- Cl$_{7}$Mo$_{3}$Se in Cm: HSE06 hybrid DFT calculated least direct gap 2.20 eV